{"formula": "Sr₂Sb₅As", "sg": "Cm, #8", "xc": "DFT-HSE06", "remark": "doubtful: it includes the strain energy of another functional's geometry", "ΔH_mix relative to SrSb₃ (C2/m) and SrAs₃ (C2/m) [meV atom⁻¹]": 11.65}